DFT results

We ran DFT (r2SCAN) on TlIrP2S7 [C2] and found that its average electron effective mass is 1.50 m_0. When Ag5SiO4 [Pnnm] is calculated with DFT (r2SCAN), the average electron effective mass is 0.64 m_0. We ran r2SCAN+U+rVV10 on Na6MnBr6Cl2 [Fm-3m] and found that its average electron effective mass is 3.90 m_0. When AgUCl6 [C2/m] is calculated with r2SCAN+rVV10, the average electron effective mass is 42.00 m_0. We ran r2SCAN+rVV10 on Rb3PrAc2S6 [C2/m] and found that its average electron effective mass is 0.61 m_0. When NpHIBr [R3m] is calculated with r2SCAN+rVV10, the average electron effective mass is 15.00 m_0. When MgMnO2 [P21/m] is calculated with r2SCAN+U, the average electron effective mass is 0.35 m_0. When Rb2AmCl6 [I4/m] is calculated with r2SCAN+rVV10, the average electron effective mass is 21.00 m_0. We ran r2SCAN+U on Ag3MnF7 [Cm] and found that its average electron effective mass is 34.00 m_0. We ran r2SCAN+rVV10 on Tl2Ag2HfSe4 [C2/m] and found that its average electron effective mass is 0.35 m_0. We ran r2SCAN+rVV10 on C4H12Cl4N2Pt [Cmce] and found that its average electron effective mass is 0.89 m_0. When MgHgSe2 [P3m1] is calculated with r2SCAN+rVV10, the average electron effective mass is 0.10 m_0. We ran r2SCAN+rVV10 on C10H12F8 [P21/c] and found that its average electron effective mass is 1.90 m_0. We ran r2SCAN+rVV10 on ScTeI [Pmmn] and found that its average electron effective mass is 0.96 m_0. When Cs6RaCl8 [Fm-3m] is calculated with r2SCAN+rVV10, the average electron effective mass is 0.45 m_0. When Li4Tb3ErTe8 [R-3m] is calculated with r2SCAN+rVV10, the average electron effective mass is 0.42 m_0. We ran r2SCAN+rVV10 on Tl2Ag2UTe4 [C2/m] and found that its average electron effective mass is 3.00 m_0. When Ba2ScMoO6 [P42/mnm] is calculated with r2SCAN+U, the average electron effective mass is 0.82 m_0. We ran r2SCAN+rVV10 on NaBiPaS4 [Imma] and found that its average electron effective mass is 6.20 m_0. When NH4Al(BH4)4 (ammonium aluminium borohydride) [Fddd] is calculated with r2SCAN+rVV10, the average electron effective mass is 1.30 m_0. When Li2HgSI2 [Cmc21] is calculated with r2SCAN+rVV10, the average electron effective mass is 0.79 m_0. We ran r2SCAN+rVV10 on C17H14ClN3O4 [C2/c] and found that its average electron effective mass is 6.20 m_0. When CuSiF6 (copper(II) hexafluorosilicate) [P-1] is calculated with DFT (r2SCAN), the average electron effective mass is 18.00 m_0. When C13H10Br2N2O [C2/c] is calculated with r2SCAN+rVV10, the average electron effective mass is 2.30 m_0. When C13H12ClNO [P-1] is calculated with r2SCAN+rVV10, the average electron effective mass is 2.90 m_0. We ran r2SCAN+rVV10 on KCeI4 [C2/m] and found that its average electron effective mass is 27.00 m_0. We ran DFT (r2SCAN) on EuVO4 [I41/amd] and found that its average electron effective mass is 19.00 m_0. When RbLiCrCl6 [C2] is calculated with r2SCAN+U+rVV10, the average electron effective mass is 2.30 m_0. We ran r2SCAN+rVV10 on YAgSnTe3 [P21/m] and found that its average electron effective mass is 0.37 m_0. We ran r2SCAN+U on Y4CoCr3O12 [P-1] and found that its average electron effective mass is 3.50 m_0. When LaIrSi [P4/nmm] is calculated with DFT (r2SCAN), the average electron effective mass is 0.52 m_0. We ran r2SCAN+rVV10 on Tl3CeSb2Se6 [C2/m] and found that its average electron effective mass is 0.22 m_0.